compound; space group; theory; remark; result
FeCoPt7; P312; r²SCAN; the magnetic order is undecided; net moment 0.87 μB/atom
Sr4Zr3O10; Pbca; r²SCAN; -; net moment 0.00 μB/atom
trigonal ditantalum boride; P-3m1; r²SCAN; -; net moment 0.00 μB/atom
monoclinic PtCu6O8; P2/m; r²SCAN; -; bulk modulus 65 GPa
cubic ordered Ti3In0.5Ga0.5; Pm-3; GGA-PBEsol; -; bulk modulus 122 GPa
cubic CoFeP; F-43m; r²SCAN; -; "density 6.39 g/cm³; energy above competing phases 143 meV/atom; cohesive energy 4.55 eV/atom; states at Fermi level 0.25 per eV per atom"
monoclinic SnNi; C2/m; r²SCAN; -; net moment 0.00 μB/atom
triclinic LiZn7V7O28S; P1; GGA-PBEsol; -; energy of formation -2.01 eV/atom